Simulation summary

According to PBEsol, TaNbSi2 in R-3m has an average DOS within approximately ±0.2 eV of the Fermi level of 0.631 states/eV per atom and an average Fermi velocity of 5.004 10⁵ m/s.
At the PBEsol level, MnBO3 in R-3, rhombohedral shows a theoretical electronic band gap of 0.29 eV.
At the PBE+U level, CsCoZn3F9 in P-6c2 shows a maximum spin magnetic moment on a single atom of 2.800 Bohr magnetons.
According to r2SCAN, WTiC2 in P-6m2, hexagonal has a lowest optical phonon frequency at Γ (imaginary shown as negative) of 255.8 1/cm.
According to PBEsol, RuCoNiSi6 in P3m1, trigonal (at 1.5 GPa) has a lattice constant a of 3.818 Å, a unit-cell parameter c of 9.516 Å, a crystal density of 5.351 g/cm^3, an avg. NN distance rNN of 2.313 Å, a smallest first-neighbour distance of nickel of 2.329 Å and a d_max from Ni to its first coordination shell of 2.350 Å.
At the PBE+U level, NaLa4VO8 in Cmmm, orthorhombic shows a magnetization M of 0.00 μB/atom.
According to rVV10, GeSc3SbS7 in P3m1, trigonal has a theoretical minimum direct band gap of 1.242 eV.
At the LDA level, Na3H6TaO7 in R3 (+2.4% biaxial strain in the (0001) plane, other dimensions held) shows a theoretical electronic band gap of 3.98 eV.